Computed values

CdZn4O5 [I-4m2], F on O's site, site 4f at 0 0.5 0.06, in the growth that favours it most; r2SCAN with HSE06 band edges (remark: further charges may be stable); ΔE_f(q = 0) with the Fermi energy at the VBM 0.26 eV
β-silicon carbide, vanadium atom occupying a Si lattice site; DD-RSH-CAM (remark: further charges may be stable); emission linewidth at 300 K for hole capture by the 0 charge state 0.45 eV
amorphous HfO2, Pd on Hf's site, mean over sites; HSE06 (remark: this method missed its lab check; a learned potential made the glass; often inside a band); vertical defect level above E_v, charge state -3 to -4 5.63 eV; vertical charge transition level below the CBM, charge -3 to -4 -0.01 eV
HgCd₂Te₃ [Cc, #9]; r2SCAN+rVV10; rms displacement u_rms of Hg along [100] at T = 298 K 0.193 Å; rms displacement u_rms of Hg along [010] at T = 298 K 0.195 Å; root-mean-square displacement of mercury along the c axis at 298 K 0.194 Å; rms displacement u_rms of Cd along [100] at T = 298 K 0.164 Å; rms displacement u_rms of Cd along [010] at T = 298 K 0.162 Å; root-mean-square displacement of cadmium along the c axis at 298 K 0.164 Å
AuZn₅ [Cm, #8], 197Au Mössbauer spectroscopy; r2SCAN; gold quadrupole splitting Δ 0.58 mm/s; electric field gradient V_zz at Au 5.33 ×10²¹ V/m²; η of the EFG at Au 0.39
Ca₂AuSn₃ [Fmmm, #69]; r2SCAN; electric field gradient V_zz at Au 21.2 ×10²¹ V/m²; η of the EFG at Au 0.06; size of the Au NMR quadrupolar coupling C_Q 280 MHz; highest-frequency Au NQR line 140 MHz
Sc₂IrCuIn₄ [Amm2, #38]; r2SCAN; electric field gradient V_zz at Ir 12.5 ×10²¹ V/m²; η of the EFG at Ir 0.44; size of the Ir NMR quadrupolar coupling C_Q 247 MHz; highest-frequency Ir NQR line 127 MHz
C₆H₂KN₃O₇ [P2₁/m, #11]; r2SCAN with spin–orbit coupling; undoped Seebeck coefficient α at 900 K (scattering rate ∝ DOS) 796 μV K⁻¹
TlCu₂O₂ [Imma, #74], at 300 K; r2SCAN; frequency below which phonons contribute 50% of κ_L in 100 nm grains 88 1/cm; frequency below which phonons contribute 90% of κ_L in 100 nm grains 271 1/cm
Ba3SiO [Pnma], holes; r2SCAN with spin–orbit coupling (remark: The undoped crystal's own electrons and holes change the coefficient by 10 μV/K or more up to 10¹⁹ per cm³ at 600 K and up to 10²⁰ at 900 K, and the second set's often at heavier doping and lower temperature too. Those values hang on the gap, and on giving electrons and holes the same relaxation time. r2SCAN usually makes a gap too narrow); Seebeck coefficient S at T = 900 K and doping concentration 1e+18 cm⁻³ 1 μV K⁻¹
IrMoSe₄ [P1, #1]; r2SCAN+rVV10; volume 21.5 Å^3/atom
Ni8Ir2Ga [C2/m], 193Ir Mössbauer spectrum; r2SCAN; iridium quadrupole splitting Δ 0.52 mm/s; electric field gradient V_zz at Ir 3.15 ×10²¹ V/m²; η of the EFG at Ir 0.64